Simulation summary

[PBE] ZnPbMgS₃ (space group No. 44): formation energy from the elements = -0.7 eV atom⁻¹
[PET-OMat-S (machine-learned potential)] ordered YAl₂.₅Ga₀.₅N₄ (space group No. 123): formation energy from the elements = -1.0 eV atom⁻¹
[PET-OMat-S (machine-learned potential)] MgSnSe₂ (space group No. 166): formation energy from the elements = -0.8 eV atom⁻¹
[PET-MAD-S 1.6 (machine-learned potential)] Ag2CuIn (space group P3m1): formation energy from the elements = 0.1 eV atom⁻¹